Calculated properties

formula & space group & system & functional & remark & result \\
\hline
orthorhombic HfO$_{2}$ (hafnium(IV) oxide) & Pca2$_{1}$, no. 29 & complex formed by carbon incorporated on the oxygen sublattice and carbon incorporated on the oxygen sublattice, charge 0, at a 4-fold site of O, C1 symmetry, local vibrational mode: the highest of 2, mainly a stretch of C-C & RPBE at r2SCAN's lattice & its lab check passed, but had no case like this & harmonic frequency ω 1345 1/cm \\
amorphous InGaZnO$_{4}$ with 6.9 OH/nm² & - & band of the bend of OH bonded to Ga and Mo (one mode per cell) at the reacting site before the step O-H* + O-MoO2Cl* → (O)2MoO2* + HCl (earlier: MoO2Cl2 binds at O-H and loses Cl as HCl), slab model with a cell area of 1.2 nm² & GGA-PBEsol & such values missed their lab check in r2SCAN+rVV10; one small patch, and a learned potential made the glass & harmonic frequency ω 865 1/cm \\
bare Mo(110) & - & band of the C-H stretch of CH3 bonded to N (the lower in wavenumber of 2 such; 2 modes per cell) at the reacting site before the step NMe2* → NMe* + CH3* (earlier: NMe2 is adsorbed alone), 1.1 nm² cell & r2SCAN+rVV10 & such values missed their lab check in r2SCAN+rVV10 & ω$_{harm}$ (intensity-weighted mean) 2866 1/cm; anharmonic frequency (Morse estimate) 2713 1/cm; harmonic frequency ω of the deuterated analog (D for H) 2073 1/cm \\
SiO$_{2}$(101) (α-cristobalite, 4.9 single silanols/nm²) & - & band of the Si-O stretch of OH bonded to Si (mixed with the motion of the slab's own bonds; bend of OH bonded to Hf and Si; 6 modes per cell) at the reacting site after the step O-H* + Hf(OiPr)4 → O-Hf(OiPr)3* + iPrOH, slab model with a cell area of 1.6 nm² & r2SCAN+rVV10 & such values missed their lab check in r2SCAN+rVV10; the product may have lower forms & ω$_{harm}$ (intensity-weighted mean) 966 1/cm; harmonic frequency ω of the deuterated analog (D for H) 931 1/cm \\
adsorbate-free Rh(111) & - & band of the antisymmetric C-H stretch of CH3 bonded to two Rh (one mode per cell) at the reacting site after the step AlMe3 → AlMe2* + Me*, slab model with a cell area of 1.0 nm² & GGA-PBEsol & such values missed their lab check in r2SCAN+rVV10; the product may have lower forms & harmonic frequency ω 2982 1/cm \\
Ru(0001) with 0.25 ML of O in hcp hollows, (2×2) & - & band of the antisymmetric deformation of CH3 bonded to C (the higher in wavenumber of 2 such; 3 modes per cell) at the reacting site after the step ZnEt2 → ZnEt* + Et*, slab model with a cell area of 1.0 nm² & rev-vdW-DF2 & such values missed their lab check in r2SCAN+rVV10; the product may have lower forms & ω$_{harm}$ (intensity-weighted mean) 1440 1/cm \\
bare GaN(10-10) & - & band of the Hf-N stretch of N bonded to two C and Hf (mixed with the rock of CH3 bonded to N; one mode per cell) at the reacting site after the step Hf(NMe2)4 → Hf(NMe2)3* + NMe2*, 1.0 nm² cell & GGA-PBEsol & the product may have lower forms & harmonic frequency ω 494 1/cm \\
4H-SiC & P63mc & S on Si's site, 4H polytype, charge +2, C3v symmetry, local vibrational mode: the highest of 3, mostly of atoms other than the defect's S, in a phonon gap & RPBE at r2SCAN's lattice & its lab check passed, but had no case like this & harmonic frequency ω 695 1/cm \\
β-Si$_{3}$N$_{4}$(0001) (NH$_{2}$: 6.0 nm⁻², NH: 6.0 nm⁻²) & - & band of the Si-N stretch of NH2 bonded to Hf and Si (3 modes per cell) at the reacting site before the step N-H* + N-Hf(NH2)3* → (N)2Hf(NH2)2* + NH3 (earlier: HfCl4 binds at N-H and loses Cl as HCl, then NH3 replaces the grafted group's Cl with NH2, releasing HCl (three times)), slab model with a cell area of 1.5 nm² & GGA-PBEsol & such values missed their lab check in r2SCAN+rVV10 & ω$_{harm}$ (intensity-weighted mean) 777 1/cm \\
Si$_{0.5}$Ge$_{0.5}$(100) with OH at each dimer's Si site and H at its Ge site, arranged on alternate sides of the dimer row & - & band of the antisymmetric C-H stretch of CH3 bonded to N (the lower in wavenumber of 2 such; 8 modes per cell) at the reacting site after the step O-H* + Hf(NMe2)4 → O-Hf(NMe2)3* + HNMe2, slab model with a cell area of 1.2 nm² & r2SCAN+rVV10 & one random arrangement of the alloy; the product may have lower forms & ω$_{harm}$ (intensity-weighted mean) 2984 1/cm; anharmonic frequency (Morse estimate) 2852 1/cm; harmonic frequency ω of the deuterated analog (D for H) 2210 1/cm \\
bare Cu(111) & - & band of the C-C stretch of CH bonded to two C and Ru (the higher in wavenumber of 2 such; 2 modes per cell) at the reacting site after the step RuCp2 → Ru(C5H5)* + C5H5*, 0.9 nm² cell & r2SCAN+rVV10 & such values missed their lab check in r2SCAN+rVV10; the product may have lower forms & ω$_{harm}$ (intensity-weighted mean) 1370 1/cm; harmonic frequency ω of the deuterated analog (D for H) 1337 1/cm \\
zinc-blende InP & F-43m & Mg on In's site next to P on In's site, charge -1, C1 symmetry, local vibrational mode: the 10th highest of 14 found about its light atoms, mostly of atoms other than the defect's P and Mg, in a phonon gap & r²SCAN & its lab check passed, but had no case like this; further local modes may be missing & harmonic frequency ω 264 1/cm \\
otherwise H-covered Si(110) & - & band of the bend of GeH bonded to Ge and two Si (2 modes per cell) at the reacting site before the step Br* + H* → HBr(g) (at two bonded surface atoms (Ge-Br and Ge-H)), 1.3 nm² cell & rev-vdW-DF2 & - & ω$_{harm}$ (intensity-weighted mean) 550 1/cm \\
hydroxylated α-Al$_{2}$O$_{3}$(0001) surface with 15.3 bridging OH groups per nm² & - & band of the symmetric Mo-F stretch of F bonded to Mo (mixed with the Al-O stretch of OH bonded to two Al; bend of OH bonded to two Al; one mode per cell) at the reacting site before the step O-H* + O-MoF5* → (O)2MoF4* + HF (earlier: MoF6 binds at O-H and loses F as HF), slab model with a cell area of 1.4 nm² & r2SCAN+rVV10 & such values missed their lab check in r2SCAN+rVV10; less sure, as it couples to atoms that were held & harmonic frequency ω 684 1/cm \\
cubic yttrium sesquioxide & Ia$\bar{3}$, no. 206 & complex formed by an oxygen interstitial and aluminum incorporated on the yttrium sublattice, charge -2, C1 symmetry, local vibrational mode: the 3rd highest of 5, mainly a stretch of O-Al & r²SCAN & its lab check passed, but had no case like this & harmonic frequency ω 707 1/cm; harmonic vibrational frequency with ¹⁸O substituted for ¹⁶O at an O site 1.80 Å from the defect Al atom 690 1/cm \\
diamond-cubic germanium & - & complex formed by fluorine at an interstitial site and a substitutional sulfur impurity, at the measured lattice, charge +1, C3v symmetry, local vibrational mode: the only one, mainly a stretch of Ge-F & RPBE & the cell may be too small & ω$_{harm}$ (64-site cell, 1 k-point) 387 1/cm \\
bixbyite In2O3 & Ia-3 & Al on In's site next to N on O's site, charge +2, C1 symmetry, local vibrational mode: the 2nd highest of 3 found about its light atoms, shared by the defect's Al and N & PBEsol at r2SCAN's lattice & its lab check passed, but had no case like this & harmonic frequency ω 664 1/cm \\
Ir(111) with a (2×2) O adlayer at quarter-monolayer coverage in fcc hollows & - & band of the bend of CH bonded to two C and Ru (the 2nd highest in wavenumber of 6 such; one mode per cell) at the reacting site after the step RuCp2 → Ru(C5H5)* + C5H5*, slab model with a cell area of 1.0 nm² & GGA-PBEsol & such values missed their lab check in r2SCAN+rVV10; the product may have lower forms & harmonic frequency ω 1216 1/cm \\
zinc-blende GaP & F-43m & Si on Ga's site next to Zn on Ga's site, charge 0, Cs symmetry, local vibrational mode: the highest of 3, mainly a stretch of P-Si & RPBE at r2SCAN's lattice & - & ω$_{harm}$ (64-site cell, 1 k-point) 467 1/cm \\
bare (110) facet of GaAs & - & band of the symmetric C-H stretch of CH3 bonded to Si (3 modes per cell) at the reacting site after the step SiMe3(NMe2) → SiMe3* + NMe2*, slab model with a cell area of 1.4 nm² & r2SCAN+rVV10 & the product may have lower forms & ω$_{harm}$ (intensity-weighted mean) 2991 1/cm; anharmonic frequency (Morse estimate) 2862 1/cm; harmonic frequency ω of the deuterated analog (D for H) 2147 1/cm \\
cubic diamond (carbon) & - & complex formed by a carbon interstitial and a substitutional silicon impurity, charge +1, C1 but nearly Cs symmetry, local vibrational mode: the highest of 3, mainly a stretch of C-C & RPBE at r2SCAN's lattice & - & harmonic frequency ω 1876 1/cm \\
B1 magnesium monoxide & - & complex formed by lithium incorporated on the magnesium sublattice and boron incorporated on the magnesium sublattice, charge 0, Cs symmetry, local vibrational mode: the highest of 4 & RPBE at r2SCAN's lattice & its lab check passed, but had no case like this & harmonic frequency ω 1183 1/cm \\
rutile GeO2 & P42/mnm & Si on Ge's site next to a vacancy of O, charge +2, C2v symmetry, local vibrational mode: the only one, mainly a stretch of O-Si & HSE06 at r2SCAN's lattice & its lab check passed, but had no case like this & harmonic frequency ω 957 1/cm \\
zinc-blende ZnS(110) with 1 ML of H$_{2}$S (one per surface Zn), one-third dissociated into SH and H & - & band of the scissor of SH2 bonded to Zn (2 modes per cell) at the reacting site after the step S-H* + HfCl4 → S-HfCl3* + HCl, slab model with a cell area of 1.2 nm² & GGA-PBEsol & the product may have lower forms & ω$_{harm}$ (intensity-weighted mean) 1087 1/cm \\